Formula; Space group; Case; measured; Theory; Result
BiRhS; No. 198; at 3 GPa; -; HSEsol; theoretical direct gap E_g,dir 1.282 eV
Al8P4As3Sb; P3m1; -; -; HSE06; theoretical direct gap E_g,dir 1.178 eV
Ca2PN3; No. 64; -; -; DD-PBE0; "theoretical direct gap E_g,dir 4.174 eV; median energy of optical transitions 9.462 eV"
SrAuO2; C2/m; -0.5% uniaxial strain along [010]; -; r2SCAN0; theoretical direct gap E_g,dir 4.100 eV
Cd2Cu2Ba2O5; No. 12; -; -; HSE06; "theoretical direct gap E_g,dir 1.886 eV; G_H 18.95 GPa; Hill Young's modulus E_H 52.48 GPa; Poisson's ratio (Hill) 0.385; longitudinal wave speed c_L in a polycrystal 3.830 km/s; transverse acoustic velocity v_T in polycrystalline form 1.657 km/s"
BiSe2 (bismuth diselenide); No. 12; -; -; HSE06+D3(BJ); theoretical direct gap E_g,dir 1.323 eV
InLuS3; No. 36; -; -; BLYP+D3(BJ); theoretical direct gap E_g,dir 1.855 eV
InSiO3; P-31m; -1% uniaxial strain along [1-100]; -; GW (G₀W₀@r2SCAN); theoretical direct gap E_g,dir 4.388 eV
Al2CuSbSe2; No. 119; -; -; M06-2X; theoretical direct gap E_g,dir 3.387 eV
ordered In0.4Ga0.6As; No. 44; +3% (001) biaxial strain; In0.4Ga0.6As (alloy, F-43m): band gap 0.9 eV (polycrystal, direct, n-type, extrapolated to 0 K, optical absorption); revPBE0; theoretical direct gap E_g,dir 0.960 eV
TiGeO4; No. 141; in the ZrGeO4 lattice; -; SCAN+rVV10; theoretical direct gap E_g,dir 2.714 eV
Bi2Te3 (dibismuth tritelluride); No. 164; +2% (0001) biaxial strain; unstrained Bi2Te3 (R-3m): smallest direct gap 0.18 eV, hole mass 0.2 m_e (300 K); HSE06+D3; "theoretical direct gap E_g,dir 0.949 eV; hole effective mass (harmonic mean over directions) 0.407 mₑ; energy relative to the unstrained structure 5.796 meV atom⁻¹; average in-plane stress (σ_xx + σ_yy)/2 (tensile > 0) 1.281 GPa"
Ti2Sn3SSe9; No. 156; -; -; B3PW91; theoretical direct gap E_g,dir 1.284 eV
Ag2AsOF5; Imm2; +2% biaxial strain in the (001) plane; -; HSE06; "theoretical direct gap E_g,dir 3.316 eV; median energy of optical transitions 13.01 eV; energy relative to the unstrained structure 1.854 meV atom⁻¹; average in-plane stress (σ_xx + σ_yy)/2 (tensile > 0) 1.056 GPa"
ZnCdCa2O2S2; No. 156; -; -; TASK; theoretical direct gap E_g,dir 3.631 eV
TaAuF6; No. 132; -; -; HSE06; theoretical direct gap E_g,dir 3.724 eV